Simulation summary

HfO<sub>2</sub>(001) (monoclinic, clean surface), surface Hf atom (bonded to 5 O, and to F of the adsorbate; 0.9 Å below the adsorbate-free surface's top heavy atom) beside intact adsorbed SF6, adsorbed at an areal density of 0.95/nm² by r²SCAN on r²SCAN+rVV10 geometries (remark: the surface is metastable, as it has a lower form) → net Bader charge of the hafnium atom in the ground state 2.60 e, QTAIM charge of Hf in the presence of the core hole, including the hole's charge 2.74 e